Simulation summary

aqueous cleavage of the Si-N bond of SiF3-NHSiH3 (a cluster model of silicon nitride) by NH2OH (by its O), 3 added explicit waters, c(etchant) = 1 mol/L, associative path instead of the lowest path located by DLPNO-CCSD(T)/CBS//B3LYP-D4 plus ωB97M-V/SMD solvation (remark: this method missed its lab check; rough, as a constrained structure stands in for a saddle; ωB97M-V's Si-N barriers are far below those from measured etch rates) -> overall free-energy barrier ΔG‡ (25 °C, largest climb from the reactants or any earlier minimum) 49.6 kJ mol⁻¹
gas-phase protolysis Ru(CH3)Cp(CO)2 + HI → RuCpI(CO)2 + CH4 by PBE0-D3(BJ)//ωB97X-D3(BJ) (remark: the same calculation in ωB97M-V missed its lab check on activation energies) -> singlet TS enthalpy relative to isolated reactants (T = 298 K) 55.8 kJ mol⁻¹